First-principles data

reaction SiCl2I2* → SiCl2I* + I* on Si-terminated ZrSi2(021) (axes c < a < b) / harmonic transition-state theory on rev-vdW-DF2 (remark: this method missed its lab check on barriers; the saddle is mainly another motion than the bond's breaking) / 200 °C forward rate constant, log10(k/s⁻¹) 11.7 / 300 °C forward rate constant, log10(k/s⁻¹) 11.7 / 400 °C forward rate constant, log10(k/s⁻¹) 11.7 / log10 of the reverse reaction rate per site in s⁻¹ at unit coverages and 300 °C -3.0 / common logarithm of the reaction probability per molecule striking the surface from the gas at 300 °C 0.0
decomposition of surface-bound SiOH to surface-bound OH and silicon adatom on Mo(321) / harmonic transition-state theory on rev-vdW-DF2 (remark: this method missed its lab check on barriers) / 200 °C forward rate constant, log10(k/s⁻¹) 11.7 / 300 °C forward rate constant, log10(k/s⁻¹) 11.9 / 400 °C forward rate constant, log10(k/s⁻¹) 12.0 / log10 of the reverse reaction rate per site in s⁻¹ at unit coverages and 300 °C 3.3
I atom transfer from adsorbed SiClI2 to the Si-terminated NbSi2(10-12) surface, leaving SiClI* / harmonic transition-state theory on RPBE//rev-vdW-DF2 / 200 °C forward rate constant, log10(k/s⁻¹) 11.5 / 300 °C forward rate constant, log10(k/s⁻¹) 11.7 / 400 °C forward rate constant, log10(k/s⁻¹) 11.8 / log10 of the reverse reaction rate per site in s⁻¹ at unit coverages and 300 °C 7.6
decomposition of surface-bound CHCOH to surface-bound CCOH and hydrogen adatom on Rh(211) / harmonic transition-state theory on RPBE//rev-vdW-DF2 / 200 °C forward rate constant, log10(k/s⁻¹) 11.4 / 300 °C forward rate constant, log10(k/s⁻¹) 11.8 / 400 °C forward rate constant, log10(k/s⁻¹) 12.0 / log10 of the reverse reaction rate per site in s⁻¹ at unit coverages and 300 °C 7.9 / common logarithm of the reaction probability per molecule striking the surface from the gas at 300 °C 0.0
the reaction Ir(acac)2* → Ir(CH3C(O)CC(CH3)O)(acac)* + H* on Ir(111), acac: acetylacetonate / harmonic transition-state theory on optB88-vdW//rev-vdW-DF2 (remark: the same calculation in rev-vdW-DF2 missed its lab check on barriers) / 200 °C forward rate constant, log10(k/s⁻¹) 5.0 / 300 °C forward rate constant, log10(k/s⁻¹) 6.2 / 400 °C forward rate constant, log10(k/s⁻¹) 7.1 / log10 of the reverse reaction rate per site in s⁻¹ at unit coverages and 300 °C 0.7
reaction Ru(tmm)(CO)3* → Ru(CO)3* + tmm* on Ru(0001) precovered with 1.9 tmm per nm², 1.59 nm² cell, tmm: trimethylenemethane / harmonic transition-state theory on rev-vdW-DF2 (remark: this method missed its lab check on clean surfaces' barriers; DFT didn't follow the whole path; may be too fast, as any rise to the separated fragments isn't counted) / 200 °C forward rate constant, log10(k/s⁻¹) 0.8 / 300 °C forward rate constant, log10(k/s⁻¹) 2.9 / 400 °C forward rate constant, log10(k/s⁻¹) 4.4 / log10(s_r) at 300 °C, with s_r the reactive sticking coefficient without blocking by the layer 0.0
the reaction Ir(EtCp)(cod)* → Ir(cod)* + (EtCp)* on Si-terminated IrSi(011) (axes b < a < c), cod: 1,5-cyclooctadiene / harmonic transition-state theory on r²SCAN+rVV10//rev-vdW-DF2 (remark: the same calculation in rev-vdW-DF2 missed its lab check on barriers; the barrier may be far too high, as the path may not begin at the reactant's lowest pose; DFT didn't follow the whole path) / 200 °C forward rate constant, log10(k/s⁻¹) 0.9 / 300 °C forward rate constant, log10(k/s⁻¹) 2.9 / 400 °C forward rate constant, log10(k/s⁻¹) 4.3 / log10 of the reverse reaction rate per site in s⁻¹ at unit coverages and 300 °C -18.5 / common logarithm of the reaction probability per molecule striking the surface from the gas at 300 °C -1.9
SiCl3I* → SiCl3* + I* on the Si-terminated (10-11) surface of hexagonal MoSi2 / harmonic transition-state theory on optB88-vdW//rev-vdW-DF2 (remark: the same calculation in rev-vdW-DF2 missed its lab check on barriers) / 200 °C forward rate constant, log10(k/s⁻¹) 9.1 / 300 °C forward rate constant, log10(k/s⁻¹) 9.7 / 400 °C forward rate constant, log10(k/s⁻¹) 10.2 / common logarithm of the reaction probability per molecule striking the surface from the gas at 300 °C -1.7
CH3O(ads) → HCHO(ads) + H(ads) on NiSi(010) (Ni/Si termination, b < a < c) / harmonic transition-state theory on r²SCAN+rVV10//rev-vdW-DF2 (remark: the same calculation in rev-vdW-DF2 missed its lab check on barriers) / 200 °C forward rate constant, log10(k/s⁻¹) 0.5 / 300 °C forward rate constant, log10(k/s⁻¹) 2.4 / 400 °C forward rate constant, log10(k/s⁻¹) 3.8 / log10 of the reverse reaction rate per site in s⁻¹ at unit coverages and 300 °C -1.7
the reaction RuCl(CO)2* → Ru(CO)2* + Cl* on Ru/Si-terminated CsCl-type RuSi(110) / harmonic transition-state theory on RPBE//rev-vdW-DF2 (remark: the saddle is mainly another motion than the bond's breaking) / 200 °C forward rate constant, log10(k/s⁻¹) 8.8 / 300 °C forward rate constant, log10(k/s⁻¹) 9.5 / 400 °C forward rate constant, log10(k/s⁻¹) 10.0 / log10 of the reverse reaction rate per site in s⁻¹ at unit coverages and 300 °C 11.9
the reaction Ti(NH3)F2* → Ti(NH2)(HF)F* on N/Ti-terminated TiN(100) / harmonic transition-state theory on optB88-vdW//rev-vdW-DF2 (remark: the same calculation in rev-vdW-DF2 missed its lab check on barriers; probably too high; only an estimate, as no saddle converged) / 200 °C forward rate constant, log10(k/s⁻¹) -9.3 / 300 °C forward rate constant, log10(k/s⁻¹) -5.3 / 400 °C forward rate constant, log10(k/s⁻¹) -2.4 / lg(k_rev/s⁻¹) at 300 °C 7.0
AlH(CH3)2(a) → AlH(CH3)(a) + CH3(a), RhAl(110), Al/Rh termination / harmonic transition-state theory on r²SCAN+rVV10//rev-vdW-DF2 (remark: the same calculation in rev-vdW-DF2 missed its lab check on barriers; a bond is so stretched that an adsorbate may be little more than its pieces; only an estimate, as no saddle converged) / 200 °C forward rate constant, log10(k/s⁻¹) 10.4 / 300 °C forward rate constant, log10(k/s⁻¹) 10.7 / 400 °C forward rate constant, log10(k/s⁻¹) 10.9 / log10 of the reverse reaction rate per site in s⁻¹ at unit coverages and 300 °C 8.0
elementary step Ta(NH3)F2(ad) → TaF2(ad) + NH3(ad) on ε-TaN(10-11) terminated by N atoms / harmonic transition-state theory on optB88-vdW//rev-vdW-DF2 (remark: the same calculation in rev-vdW-DF2 missed its lab check on barriers; the barrier may be too low, as DFT didn't follow the whole path) / 200 °C forward rate constant, log10(k/s⁻¹) 8.3 / 300 °C forward rate constant, log10(k/s⁻¹) 9.0 / 400 °C forward rate constant, log10(k/s⁻¹) 9.6 / log10 of the reverse reaction rate per site in s⁻¹ at unit coverages and 300 °C 4.7
the reaction CCN* → CN* + C* on Si-terminated Mo3Si(110) / harmonic transition-state theory on r²SCAN+rVV10//rev-vdW-DF2 (remark: the same calculation in rev-vdW-DF2 missed its lab check on barriers) / 200 °C forward rate constant, log10(k/s⁻¹) -5.2 / 300 °C forward rate constant, log10(k/s⁻¹) -1.8 / 400 °C forward rate constant, log10(k/s⁻¹) 0.5 / log10 of the reverse reaction rate per site in s⁻¹ at unit coverages and 300 °C 6.9
the reaction Al(CH3)* + H* → Al* + CH4* on Al-terminated RuAl(100) / harmonic transition-state theory on RPBE//rev-vdW-DF2 (remark: a lower minimum lies just before the saddle) / log10 of the forward rate constant in s⁻¹ at 200 °C, per site at unit coverages -1.5 / log10 of the forward rate constant in s⁻¹ at 300 °C, per site at unit coverages 1.1 / log10 of the forward rate constant in s⁻¹ at 400 °C, per site at unit coverages 3.0
decomposition of adsorbed CHC(CH)N to adsorbed CHCCH and adsorbed N on silicon-terminated CoSi2(111) with 16.1 preadsorbed silicon atoms per square nanometer, 1.12 nm² surface supercell / harmonic transition-state theory on rev-vdW-DF2 (remark: this method missed its lab check on clean surfaces' barriers) / 200 °C forward rate constant, log10(k/s⁻¹) 3.8 / 300 °C forward rate constant, log10(k/s⁻¹) 5.5 / 400 °C forward rate constant, log10(k/s⁻¹) 6.7
splitting of adsorbed AlH(CH3)2 into adsorbed Al(CH3)2 and one hydrogen adatom on the Al-terminated (001) face of theta-phase CuAl2 precovered with copper at an areal density of 21.9 atoms/nm², 1.46 nm² surface supercell / harmonic transition-state theory on rev-vdW-DF2 (remark: this method missed its lab check on clean surfaces' barriers; the surface itself rearranges; the layer rearranges into a lower form than its reference; it may split as it lands; the layer has a lower arrangement that the search missed; the barrier may be too high, as the path starts above the reactants' lowest state; counts from the reactant's rearranged layer; the layer is metastable) / 200 °C forward rate constant, log10(k/s⁻¹) 4.4 / 300 °C forward rate constant, log10(k/s⁻¹) 6.1 / 400 °C forward rate constant, log10(k/s⁻¹) 7.3
the reaction CH3N(C)CH3* → CH3N(C)CH2* + H* on Cu(111) / harmonic transition-state theory on rev-vdW-DF2 (remark: this method missed its lab check on barriers) / 200 °C forward rate constant, log10(k/s⁻¹) -3.7 / 300 °C forward rate constant, log10(k/s⁻¹) -1.0 / 400 °C forward rate constant, log10(k/s⁻¹) 0.9 / log10 of the reverse reaction rate per site in s⁻¹ at unit coverages and 300 °C 8.4
Ti(CH3)(a) → Ti(a) + CH3(a) on the Al3Ti(110) surface terminated by Al / harmonic transition-state theory on r²SCAN+rVV10//rev-vdW-DF2 (remark: the same calculation in rev-vdW-DF2 missed its lab check on barriers) / 200 °C forward rate constant, log10(k/s⁻¹) 3.0 / 300 °C forward rate constant, log10(k/s⁻¹) 4.7 / 400 °C forward rate constant, log10(k/s⁻¹) 6.0 / log10 of the reverse reaction rate per site in s⁻¹ at unit coverages and 300 °C 9.7
elementary step CH2CN* + * → CH2* + CN* on Si-terminated NiSi2(111) / harmonic transition-state theory on optB88-vdW//rev-vdW-DF2 (remark: the same calculation in rev-vdW-DF2 missed its lab check on barriers) / 200 °C forward rate constant, log10(k/s⁻¹) -4.6 / 300 °C forward rate constant, log10(k/s⁻¹) -1.6 / 400 °C forward rate constant, log10(k/s⁻¹) 0.5 / log10 of the reverse reaction rate per site in s⁻¹ at unit coverages and 300 °C 2.4
the reaction Al(CH3CH(CH2)CH3)3* + TiBr4* → Al(CH3CH(CH2)CH3)3Br* + TiBr3* on Al-terminated γ-TiAl(110) / harmonic transition-state theory on RPBE//rev-vdW-DF2 (remark: may include the slab's own magnetism; the saddle is only one stage's, and another may be higher; DFT didn't follow the whole path) / log10 of the forward rate constant in s⁻¹ at 200 °C, per site at unit coverages 10.4 / log10 of the forward rate constant in s⁻¹ at 300 °C, per site at unit coverages 11.0 / log10 of the forward rate constant in s⁻¹ at 400 °C, per site at unit coverages 11.5 / log10 of the reverse reaction rate per site in s⁻¹ at unit coverages and 300 °C 6.7
reaction Al(EtCp)Cl2* → Al(EtCp)Cl* + Cl* on Al/Ni-terminated NiAl(110) / harmonic transition-state theory on r²SCAN+rVV10//rev-vdW-DF2 (remark: the same calculation in rev-vdW-DF2 missed its lab check on barriers) / 200 °C forward rate constant, log10(k/s⁻¹) 10.6 / 300 °C forward rate constant, log10(k/s⁻¹) 11.0 / 400 °C forward rate constant, log10(k/s⁻¹) 11.3 / log10 of the reverse reaction rate per site in s⁻¹ at unit coverages and 300 °C 11.0 / common logarithm of the reaction probability per molecule striking the surface from the gas at 300 °C 0.0
reaction CH3N(C)CH2CH(CH3)O* + O* → CH3N(C)CH2CH(CH2)O* + OH* on the Ni(111) surface / harmonic transition-state theory on RPBE//rev-vdW-DF2 / log10 of the forward rate constant in s⁻¹ at 200 °C, per site at unit coverages -8.3 / log10 of the forward rate constant in s⁻¹ at 300 °C, per site at unit coverages -4.6 / log10 of the forward rate constant in s⁻¹ at 400 °C, per site at unit coverages -2.0 / log10 of the reverse reaction rate per site in s⁻¹ at unit coverages and 300 °C 3.6
decomposition of surface-bound C2H4 to surface-bound CH2CH and hydrogen adatom on Pt(111) / harmonic transition-state theory on r²SCAN+rVV10//rev-vdW-DF2 (remark: the same calculation in rev-vdW-DF2 missed its lab check on barriers) / 200 °C forward rate constant, log10(k/s⁻¹) 7.3 / 300 °C forward rate constant, log10(k/s⁻¹) 8.3 / 400 °C forward rate constant, log10(k/s⁻¹) 8.9 / log10 of the reverse reaction rate per site in s⁻¹ at unit coverages and 300 °C 6.5 / common logarithm of the reaction probability per molecule striking the surface from the gas at 300 °C 0.0
the reaction Al(CH2CHCH2)I2* → Al(CH2CHCH2)I* + I* on Al/Ir-terminated IrAl(110) / harmonic transition-state theory on rev-vdW-DF2 (remark: this method missed its lab check on barriers) / 200 °C forward rate constant, log10(k/s⁻¹) 10.2 / 300 °C forward rate constant, log10(k/s⁻¹) 10.5 / 400 °C forward rate constant, log10(k/s⁻¹) 10.7 / log10 of the reverse reaction rate per site in s⁻¹ at unit coverages and 300 °C 10.0 / common logarithm of the reaction probability per molecule striking the surface from the gas at 300 °C 0.0
Cl atom transfer from adsorbed Al(C2H5)Cl2 to the Al-terminated Al3Ta(110) surface, leaving Al(C2H5)Cl* / harmonic transition-state theory on rev-vdW-DF2 (remark: this method missed its lab check on barriers) / 200 °C forward rate constant, log10(k/s⁻¹) 7.9 / 300 °C forward rate constant, log10(k/s⁻¹) 8.9 / 400 °C forward rate constant, log10(k/s⁻¹) 9.5 / log10 of the reverse reaction rate per site in s⁻¹ at unit coverages and 300 °C 12.2 / common logarithm of the reaction probability per molecule striking the surface from the gas at 300 °C 0.0
elementary step SiClF* → SiF* + Cl* at the Si/Ti-terminated (0001) surface of Ti5Si3 / harmonic transition-state theory on RPBE//rev-vdW-DF2 (remark: the program warned about an electronic state; its magnetic state may differ from rev-vdW-DF2's; the barrier may be too low, as DFT didn't follow the whole path) / 200 °C forward rate constant, log10(k/s⁻¹) 9.5 / 300 °C forward rate constant, log10(k/s⁻¹) 10.2 / 400 °C forward rate constant, log10(k/s⁻¹) 10.7
reaction cyclo[CH2CH2CH2CH2CH]* → cyclo[CH2CH2CH2CHCH]* + H* on Si-terminated C49-TiSi2(021) (axes a < c < b) / harmonic transition-state theory on r²SCAN+rVV10//rev-vdW-DF2 (remark: the same calculation in rev-vdW-DF2 missed its lab check on barriers; the barrier may be too low, as DFT didn't follow the whole path) / 200 °C forward rate constant, log10(k/s⁻¹) -2.6 / 300 °C forward rate constant, log10(k/s⁻¹) 0.0 / 400 °C forward rate constant, log10(k/s⁻¹) 1.9 / log10 of the reverse reaction rate per site in s⁻¹ at unit coverages and 300 °C 0.3
the reaction cyclo[CH(SiCl2)CHCHCHCH]* → cyclo[CH(SiCl)CHCHCHCH]* + Cl* on Si-terminated MnP-type RhSi(011) (axes b < a < c) / harmonic transition-state theory on optB88-vdW//rev-vdW-DF2 (remark: the same calculation in rev-vdW-DF2 missed its lab check on barriers) / 200 °C forward rate constant, log10(k/s⁻¹) 8.4 / 300 °C forward rate constant, log10(k/s⁻¹) 9.2 / 400 °C forward rate constant, log10(k/s⁻¹) 9.7 / log10 of the reverse reaction rate per site in s⁻¹ at unit coverages and 300 °C 9.4
surface reaction AlCl(ads) + H(ads) → Al(ads) + HCl(ads) on W(110) / harmonic transition-state theory on optB88-vdW//rev-vdW-DF2 (remark: the same calculation in rev-vdW-DF2 missed its lab check on barriers) / log10 of the forward rate constant in s⁻¹ at 200 °C, per site at unit coverages -11.0 / log10 of the forward rate constant in s⁻¹ at 300 °C, per site at unit coverages -6.8 / log10 of the forward rate constant in s⁻¹ at 400 °C, per site at unit coverages -3.8 / log10 of the reverse reaction rate per site in s⁻¹ at unit coverages and 300 °C 12.1